Crystal & Space group & Method & Remark & Excess enthalpy over a mechanical mixture of R-3 PdPt3Se8 and R-3 PdPt3Te8 [meV atom⁻¹] \\
\hline
Pt3PdTe5Se3 & No. 146 & WC & doubtful: it includes the strain energy of another functional's geometry & 6.225 \\